Calculated properties

[rev-vdW-DF2] CrBr2 (space group No. 164): ρ = 4.661 g/cm³, avg. NN distance rNN = 2.645 Å, unit cell dimension a = 3.787 Å, length of lattice vector c = 6.076 Å, Cr-site bond length averaged over the 6 nearest neighbours = 2.645 Å; vs lab value: CrBr2 (C2/m): density = 4.356 g/cm³
[EAM (force field)] Fe3CoNi8 (space group P2/m): lowest optical phonon frequency at Γ (imaginary shown as negative) = 81.48 cm⁻¹